Computed values

Crystal	Space group	System	Functional	Remark	(001) out-of-plane strain [%]
PbCd2F6	#139	(001)-plane biaxial strain: -1.5%	DFT (PBE)	-	1.164
AgGaSn	#107	(001)-plane biaxial strain: +1%	DFT (PBEsol)	-	-1.089
TiV4Si3	#140	(001)-plane biaxial strain: -1.5%	DFT (PBE)	-	1.123
rutile germanium(IV) oxide	#136	(001)-plane biaxial strain: +2.4%	DFT (PBEsol)	-	-1.353
Ti2PdZn	#123	(001)-plane biaxial strain: -2%	DFT (PBEsol)	-	3.266
AgSbF2Br2	P4mm	+0.5% biaxial strain in the (001) plane	PBE+D3(BJ)	-	-0.824
paramelaconite (Cu4O3)	-	(001)-plane biaxial strain: +1.2%	DFT-LDA	-	-1.321
BaRhAgAs2	I-4m2	+1.5% biaxial strain in the (001) plane	DFT (PBE)	-	-3.212
Cs3BrI2	I4/mmm	-1.5% biaxial strain in the (001) plane	DFT (PBEsol)	-	0.319
Co2NiCu2Al5	#99	(001)-plane biaxial strain: +0.75%	DFT (PBEsol)	-	-0.870
famatinite Cu3SbS4	#121	(001)-plane biaxial strain: +1.5%	r2SCAN meta-GGA	-	-1.954
vanadyl molybdate (VMoO5)	#85	(001)-plane biaxial strain: -2.4%	rev-vdW-DF2	-	1.942
FeGa2Te4	#111	(001)-plane biaxial strain: +3%	DFT (PBEsol)	not the ground state	-3.224
Cu3Te2	#99	(001)-plane biaxial strain: +4.5%	DFT (PBEsol)	-	-4.106
chalcopyrite CdGeAs2	I-42d	+1.5% biaxial strain in the (001) plane	r2SCAN meta-GGA	-	-1.788
HfTiZr2O8	#121	(001)-plane biaxial strain: +0.75%	r2SCAN meta-GGA	-	-0.453
In2GaAs3	I-4m2	-2.4% biaxial strain in the (001) plane	DFT (PBE)	-	2.353
NiFe	#99	(001)-plane biaxial strain: -1%	DFT (PBE)	-	1.023
TaNb3C2N2	I4/mmm	-0.5% biaxial strain in the (001) plane	r2SCAN meta-GGA	-	0.207
RbZn4As3	#123	(001)-plane biaxial strain: -0.75%	DFT (PBE)	-	0.535
Sr2HfSnO6	#87	(001)-plane biaxial strain: -0.5%	DFT (PBEsol)	-	0.304
rutile tin(IV) oxide	-	(001)-plane biaxial strain: +1%	DFT (PBEsol)	-	-0.677
copper monoxide (CuO)	#131	(001)-plane biaxial strain: +2%	DFT (PBE)	-	-1.415
Hf2Ge	#140	(001)-plane biaxial strain: -2%	DFT (PBE)	-	1.230
SmRuSi	P4/nmm	+0.8% biaxial strain in the (001) plane	DFT (PBEsol)	-	-0.731
In2AlSbAs2	I-4m2	-1% biaxial strain in the (001) plane	DFT (PBE)	-	1.051
CuSiP2	#122	(001)-plane biaxial strain: +1.2%	DFT (PBE)	-	-1.462
MgZnF4	Cmmm	-2.25% biaxial strain in the (001) plane	DFT-LDA	doubtful	2.054
α-SnO	P4/nmm	-0.75% biaxial strain in the (001) plane	PBE+D3(BJ)	-	0.511
YPd3Ge	#99	(001)-plane biaxial strain: +2%	DFT (PBEsol)	-	-2.157
CsBrF	#139	(001)-plane biaxial strain: -0.75%	DFT (PBEsol)	-	0.340
Fe2Co5	I4/mmm	-1.5% biaxial strain in the (001) plane	DFT-LDA	doubtful	1.311